Simulation summary

compound & case & method & remark & oxygen 1s core-level binding energy minus its mean value in the film without defects [eV] \\
\hline
a-In–Ga–Zn–O with cation ratio In:Ga:Zn = 2:3:1 & O atom (neighbours Ga at 1.84 Å (which has 4 O), In at 2.17 Å (5 O), In at 2.44 Å (6 O), In at 2.49 Å (5 O); 2.49 Å from the defect) at an O vacancy with one H 2.1 Å away (charge -1; as H on metal; the missing O was bonded to 1 In and 2 Ga; the metals nearest to the vacant site are Ga at 1.6 Å, Ga at 1.6 Å, In at 2.3 Å, Ga at 3.5 Å and Ga at 3.8 Å) & HSE06 ΔSCF on r2SCAN geometries & not checked against measurements; a learned potential made the glass; metals trap two of the electrons, and in HSE06 such forms are almost never as stable as charge +1; without the cell's charged background, about 0.2 eV higher per unit of positive charge & -0.37 \\